{"formula": "S-decorated Σ5 (210)[001] symmetric tilt GB in face-centred cubic Ir", "case": "areal solute density 1.21 atoms/nm²", "xc": "PBEsol", "remark": "the same calculation in r2SCAN missed its lab check", "segregation energy from its most stable site in bulk Ir (negative if bound) (most stable site) [eV]": -1.91}